Relaxed structures from a DFT study of these cases:
- bulk wurtzite Ga0.67Sc0.33N; ordered alloy with zigzag chains of the rarer cation, stress-free
- bulk fcc Pd; stress-free
- a shorted capacitor of wurtzite Ga0.67Sc0.33N (0001) between Pd(111) electrodes; 8 cation planes thick, ordered alloy with zigzag chains of the rarer cation, fcc Pd strained to fit the film, abrupt single-domain model

They can include metastable forms, forms that only their symmetry keeps from distorting, and reference structures, such as a clean host or a free molecule. Many lattices were held, and may come from another functional. Learned potentials proposed many of the starting structures, and made any amorphous part.

A periodic stack of film and electrode (16 Ga, 24 N, 20 Pd and 8 Sc atoms), relaxed in r2SCAN+rVV10 with its third lattice vector free:
68
Lattice="5.7246 0 0 -2.8623 4.9581 0 -0.0929 1.849 31.8161" pbc="T T T"
Ga 2.9 1.702 0.014
Ga 0.035 3.301 0.019
N 2.958 1.774 1.972
N 0.094 3.234 1.975
N 2.808 4.984 2.014
Sc -0.889 4.984 2.546
Ga 4.801 1.696 2.582
Ga 1.941 3.313 2.579
N 4.733 1.767 4.537
N 1.87 3.238 4.536
N -0.852 4.982 4.675
Ga 2.896 1.712 5.169
Ga 0.031 3.294 5.168
Sc 2.834 4.981 5.151
N 2.963 1.778 7.122
N 0.101 3.225 7.121
N 2.808 4.98 7.274
Sc -0.866 4.98 7.712
Ga 4.794 1.713 7.767
Ga 1.931 3.289 7.768
N 4.726 1.778 9.715
N 1.864 3.221 9.715
N -0.839 4.979 9.843
Sc 2.836 4.979 10.29
Ga 2.895 1.707 10.357
Ga 0.032 3.293 10.356
N 2.965 1.774 12.304
N 0.104 3.218 12.304
N 2.805 4.975 12.422
Ga 4.799 1.701 12.942
Ga 1.937 3.291 12.943
Sc -0.871 4.975 12.873
N 4.731 1.771 14.891
N 1.87 3.221 14.895
N -0.837 4.974 14.996
Ga 2.896 1.694 15.528
Ga 0.032 3.293 15.529
Sc 2.844 4.978 15.464
N 2.957 1.751 17.479
N 0.095 3.224 17.478
N 2.793 4.976 17.585
Ga 1.95 3.293 18.132
Sc -0.888 4.962 18.138
Ga 4.795 1.701 18.176
Pd 2.708 5.199 20.286
Pd 1.28 2.696 20.433
Pd 4.136 2.737 20.401
Pd -0.109 5.215 20.531
Pd -0.174 1.859 22.609
Pd -1.596 4.381 22.629
Pd 1.321 4.351 22.642
Pd 2.708 1.912 22.658
Pd -0.16 3.536 24.799
Pd 2.722 3.548 24.814
Pd -1.58 6.033 24.817
Pd 1.282 6 24.819
Pd 4.072 2.69 26.971
Pd 1.292 2.788 26.979
Pd 2.785 5.147 26.979
Pd -0.139 5.201 27.013
Pd -0.157 1.878 28.969
Pd -1.471 4.247 29.237
Pd 1.39 4.487 29.239
Pd 2.54 1.885 29.285
N -1.105 3.665 31.187
N 1.755 5.036 31.198
N 1.99 1.871 31.326
Sc -0.102 1.871 31.656
